Simulation summary

According to HSE06+D3, SeS [P1] (+1% biaxial strain in the (001) plane) has a computed band gap of 2.71 eV.